## Ta2 W3, (001) slab, around 8 Å thick, {100} surface in the parent cubic setting, substitutional Nb on the outermost W sites
PBEsol+DMFT results
largest paramagnetic-state d-shell local moment at long times: 0.255 μB
largest unscreened (instantaneous) d-shell local moment: 1.819 μB
quasiparticle mass enhancement factor m*/m_b: 1.133

## Co4 Ta1 Zr1 (space group F-43m), substitutional iridium on the cobalt site, substitution level 1/16
PBEsol+DMFT results
largest paramagnetic-state d-shell local moment at long times: 0.303 μB
largest unscreened (instantaneous) d-shell local moment: 1.508 μB

## Co1 La1 Sb2 (space group P4/nmm), neutral lanthanum antisite on the cobalt site, 32-atom supercell
PBEsol+DMFT results
largest paramagnetic-state d-shell local moment at long times: 0.643 μB
largest unscreened (instantaneous) d-shell local moment: 1.503 μB

## Cu2 Ga1 Mn1 Se4 (space group I-42m), neutral gallium antisite on the copper site, 32-atom supercell
PBEsol+DMFT results
largest paramagnetic-state d-shell local moment at long times: 4.407 μB
largest unscreened (instantaneous) d-shell local moment: 4.461 μB

## Cu3Au-type PtNi3, substitutional niobium on the platinum site, substitution level 1/8
PBEsol+DMFT results
largest paramagnetic-state d-shell local moment at long times: 0.296 μB
largest unscreened (instantaneous) d-shell local moment: 1.743 μB

## As2 Fe1 Ni1 Zr4 (space group Pm)
PBEsol+DMFT results
largest paramagnetic-state d-shell local moment at long times: 0.360 μB
largest unscreened (instantaneous) d-shell local moment: 1.806 μB
quasiparticle mass enhancement factor m*/m_b: 1.157

## Ta6CoC3S6 (space group C2/m), neutral C vacancy (site 1 of 2), 32-atom cell
PBEsol+DMFT results
largest paramagnetic-state d-shell local moment at long times: 1.449 μB
largest unscreened (instantaneous) d-shell local moment: 1.774 μB

## Co2 Mo1 Ti3, (101) slab, around 9 Å thick, {310} surface in the parent cubic setting, substitutional Ru on the outermost Co sites
PBEsol+DMFT results
largest paramagnetic-state d-shell local moment at long times: 0.328 μB
largest unscreened (instantaneous) d-shell local moment: 1.777 μB
quasiparticle mass enhancement factor m*/m_b: 1.281

## Co1 Cu1 Ni4 (space group P4/mmm)
PBEsol+DMFT results
largest paramagnetic-state d-shell local moment at long times: 1.066 μB
largest unscreened (instantaneous) d-shell local moment: 1.678 μB
quasiparticle mass enhancement factor m*/m_b: 2.348

## N5 V2 W3 (space group P-6m2), substitutional tin on the vanadium site, substitution level 1/8
PBEsol+DMFT results
largest paramagnetic-state d-shell local moment at long times: 0.198 μB
largest unscreened (instantaneous) d-shell local moment: 1.739 μB

## NbAu2 (space group P6/mmm), (10-10) surface, 4.0 Å film
PBEsol+DMFT results
largest paramagnetic-state d-shell local moment at long times: 0.492 μB
largest unscreened (instantaneous) d-shell local moment: 1.886 μB
quasiparticle mass enhancement factor m*/m_b: 1.284

## Cr1 Cu2 Ga1 O4 (space group C2/m), substitutional lead on the copper site, substitution level 1/8
PBEsol+DMFT results
largest paramagnetic-state d-shell local moment at long times: 2.908 μB
largest unscreened (instantaneous) d-shell local moment: 3.053 μB